Calculated properties

formula, space group, system, functional, result
rhombohedral Sc3Pt4In, #166, -, DFT (r2SCAN), cell length a 4.625 Å; c-axis lattice parameter 22.91 Å
monoclinic MgBrAt, #12, "Na-on-Mg substitution, 1 in 12", r2SCAN+D3(BJ), cell length a 15.00 Å; b 4.025 Å; c-axis lattice parameter 7.069 Å; ⟨d⟩ from the doped site to its 6 NNs 3.010 Å; relative variation of the volume per atom 0.767 %
tetragonal CdIn2O4, #141, -, DFT (r2SCAN), cell length a 6.524 Å; c-axis lattice parameter 9.222 Å
tetragonal LiTlSe2, #122, "In-on-Tl substitution, 1 in 8", DFT (r2SCAN), cell length a 6.017 Å; c-axis lattice parameter 12.01 Å; ⟨d⟩ from the doped site to its 4 NNs 2.600 Å; relative variation of the volume per atom -0.485 %